DFT (LDA) predicts that Si3GeSn2 (Imm2) has a bulk modulus B of 71 GPa.

PET-OMAD-S (machine-learned potential) predicts that ordered In0.5Ga0.5N (P3m1) has a bulk modulus B of 150 GPa.

MACE-MPA-0 (machine-learned potential) predicts that Fe2CoPd (P4/mmm) has a bulk modulus B of 176 GPa.

PBE+D3(BJ) predicts that BiAsSe2Te (R3m) has a bulk modulus B of 43 GPa.

DFT (r2SCAN) gives half-Heusler ScPtSb (F-43m) a bulk modulus B of 122 GPa.

DFT-PBEsol predicts that AgCu3O2 (R-3m) has a bulk modulus B of 89 GPa.

GFN1-xTB (tight binding) gives W3ZrSe8 (P-6m2) a bulk modulus B of 52 GPa.

DFT-PBEsol gives Sn2Si (P3m1) a bulk modulus B of 48 GPa.

MACE-MPA-0 (machine-learned potential) predicts that Mn6AgNi (P4/mmm) has a bulk modulus B of 88 GPa.

MACE-MPA-0 (machine-learned potential) gives WMo3Ru4 (P-6m2) a bulk modulus B of 276 GPa.

PET-OMat-S (machine-learned potential) gives Mg3Zn3TeS2Se3 (P31m) a bulk modulus B of 50 GPa.

PET-OMat-S+D3(BJ) (machine-learned potential) gives Bi3Sb5 (R3m) a bulk modulus B of 38 GPa.